Within TPSS, WInO4 in #65 (under uniaxial strain of +2% in the [010] direction) is found to have a density of states within about 0.2 eV of the Fermi energy of 0.212 states/eV per atom.